{"compound": "amorphous In-Ga oxide (In:Ga = 1:2)", "system": "Ga atom (neighbours O at 1.83, 1.87 and 1.88 Å; H at 1.59 Å; nearest metal In at 2.87 Å; 1.59 Å from the defect) at an O vacancy holding one H (charge +1; as H on metal; the missing O was bonded to 1 In and 2 Ga; nearest metals Ga at 1.9 Å, Ga at 2.0 Å, In at 2.3 Å, In at 3.3 Å and Ga at 3.5 Å)", "method": "LAK on r2SCAN geometries", "remark": "such values missed their lab check; a learned potential made the glass", "⁷¹Ga quadrupole coupling constant (C_Q) [MHz]": -21.3, "quadrupolar asymmetry": 0.44}
{"compound": "rutile cell of 8 TiO2 formula units with 2 Ti replaced with Al and 1 O atom removed", "system": "lowest-energy configuration found, (101) film under -2% biaxial strain, space group P1", "method": "DFT (PBEsol)", "remark": "not checked against measurements", "energy of the strained cell relative to the stress-free cell [meV per formula unit]": 25.1, "⟨σ∥⟩ (tension positive) [GPa]": -6.8}
{"compound": "substitutional S at a lattice site 2.2 Å below the stepped Rh(211) surface", "system": "S shifts off the site during geometry optimization", "method": "RPBE on rescaled rev-vdW-DF2 geometries", "remark": "the same calculation in rev-vdW-DF2 missed its lab check on pure metals; metastable, as the impurity lies over 1 eV lower away from the site; reference state: run without spin, though it may be magnetic", "energy of segregation from the corresponding site 4.5 Å deep to this site (negative if favorable) [eV]": -0.71}
{"compound": "β-Si3N4", "space_group": "P63/m", "system": "B on N's site, on the 2c site with 3 Si neighbours at a mean 1.73 Å", "method": "DD-RSH-CAM", "most positive stable charge [e]": 2, "lowest stable defect charge state [e]": -2}